First-principles data

Cd1 Pb1 S2 (C2/m)
functional: AM05
volume: 22.8 Å3/atom

InGaSb2 (I-42d)
functional: HSE03
calculated band gap: 0.32 eV
lab value: Ga0.5In0.5Sb (alloy, F-43m): band gap = 0.34 eV

Y5Sc3Sb8 (R-3m), neutral Y vacancy (site 2 of 3), 32-atom cell, from the pure elements
functional: DFT-r2SCAN
E_f: 5.18 eV

Au1 Bi1 Sr1 (F-43m)
functional: DFT-HSE06
density of states N(E) averaged over approximately E_F ± 0.4 eV: 0.085 states/eV per atom